Calculated properties

| compound | symmetry | method | average Y-site bond length (6 nearest neighbors) [Å] |
|---|---|---|---|
| ordered YInAl0.5Ga0.5N3 | Pm | DFT-PBE | 2.369 |
| Y2GeSiO7 | Cm | DFT-PBEsol | 2.260 |